SrPdRhGe2 (P4/nmm), neutral N interstitial, 30-atom cell / SG4 / density of states N(E) averaged over approximately EF ± 0.4 eV 0.400 states/eV per atom
ZnGa4Al5 (P-1), Si substituting for Ga (site 2 of 2), 1 in 20 / DFT (r2SCAN) / density of states N(E) averaged over approximately EF ± 0.4 eV 0.339 states/eV per atom
MgIn2Bi (P4/mmm) / HSEsol (remark: doubtful) / density of states N(E) averaged over approximately EF ± 0.4 eV 0.388 states/eV per atom
rhombohedral Al5Mo (R-3c, rhombohedral), Au substituting for Mo, site fraction 1/8 / rev-vdW-DF2 / density of states N(E) averaged over approximately EF ± 0.4 eV 0.319 states/eV per atom
orthorhombic Mo2TaW5 (Pbam, orthorhombic) / hybrid DFT (HSE06) / density of states N(E) averaged over approximately EF ± 0.4 eV 0.335 states/eV per atom
monoclinic CSi7 (Cm, monoclinic), B substituting for C (site 1 of 2), 16.7% B doping / DFT (r2SCAN) / density of states N(E) averaged over approximately EF ± 0.4 eV 0.085 states/eV per atom
tetragonal Al3CoNiRu (P4mm, tetragonal) / GAM / density of states N(E) averaged over approximately EF ± 0.4 eV 0.482 states/eV per atom
beta′-Mg9Si5, In substituting for Mg (4-fold site), site fraction 1/18 / DFT (r2SCAN) / density of states N(E) averaged over approximately EF ± 0.4 eV 0.208 states/eV per atom